compound	symmetry	theory	remark	formation energy referenced to the Pmm2 phases of Mg2HgZnTe4 and Mg2HgZnSe4 [meV atom⁻¹]
ordered Mg0.5Hg0.25Zn0.25Te0.5Se0.5	Pmm2, no. 25	r2SCAN+D3(BJ)	doubtful: it includes the strain energy of another functional's geometry	18.49